Computed values

Compound  Symmetry  Functional  Remark  Formation energy from the elements [eV atom⁻¹]
Al2Hf5C3  R-3m  vdW-DF-C09  -  -0.85
Sn2Ag5  P4/mmm  hybrid DFT (HSE06)  -  0.06
BaZnCdGa2  Imm2  r2SCAN+SOC  -  -0.38
NbHfF6  Fm-3m  DFT (LDA)  doubtful: it includes the strain energy of another functional's geometry  -3.12